Simulation summary

At the r2SCAN level, Ba<sub>3</sub>P<sub>2</sub>O<sub>2</sub>Se<sub>6</sub> (space group P-3m1) shows an arithmetic mean of the Voigt and Reuss shear moduli of 11.91 GPa, an E<sub>VRH</sub> of 31.59 GPa, a single-crystal elastic constant C11 of 36.43 GPa, a single-crystal elastic constant C12 of 23.31 GPa, a single-crystal elastic constant C13 of 20.66 GPa and a single-crystal elastic constant C33 of 85.04 GPa.